According to r²SCAN, an O atom (bonded to 2 In and 2 Zn at 1.98 to 2.21 Å) in amorphous In-Ga-Zn-O (In:Ga:Zn = 1:1:2) (melt-quench model no. 3, without defects) (remark: such values missed their lab check; a learned potential made the glass) has a quadrupole coupling C_Q of ¹⁷O of 2.30 MHz and a field-gradient asymmetry η of 0.83.

According to r²SCAN, an O atom (bonded to 3 In and 1 Ga; 3.25 Å from the defect) at an O vacancy holding one H (charge +1; as H on metal; the missing O was bonded to 2 In and 1 Ga; nearest metals Ga at 1.9 Å, In at 2.0 Å, In at 2.4 Å, Ga at 3.3 Å and Zn at 3.4 Å) in a-InGaZnO4 model prepared by cooling at 3 K/ps (remark: such values missed their lab check; a learned potential made the glass) has a quadrupole coupling C_Q of ¹⁷O of 4.71 MHz and a field-gradient asymmetry η of 0.12.